First-principles data

* Au at the Σ13 (320)[001] symmetric tilt grain boundary in fcc Cu, one solute atom per 0.69 nm²: RPBE (remark: the same calculation in r2SCAN missed its lab check) energy change on moving the solute from a substitutional site in bulk Cu to the most stable segregation site -0.50 eV